Simulation summary

short-circuited SrVO3/PbZr0.5Ti0.5O3/SrVO3 (001) capacitor with a tetragonal P4mm film and SrO-terminated electrodes, t = 17 cation planes, (Zr,Ti)O2 at both ends, ordered alloy, cubic perovskite SrVO3 electrode adopting the film lattice, abrupt interfaces, monodomain | r2SCAN+rVV10 (remark: not checked against measurements) | minimum in-plane principal strain applied to the electrode to match the film (positive for tension) 4.4 % | principal strain ε_max of the electrode constrained to the film lattice (negative if compressive) 4.4 %
wurtzite-structured ZnO(0001) thin film with nitrogen-terminated WN(0001) top and bottom electrodes shorted together, monodomain ferroelectric 8 cation layers thick, NiAs-type WN constrained to its in-plane lattice, abrupt interfaces | r2SCAN+rVV10 (remark: not checked against measurements) | minimum in-plane principal strain applied to the electrode to match the film (positive for tension) -1.1 % | principal strain ε_max of the electrode constrained to the film lattice (negative if compressive) -1.1 %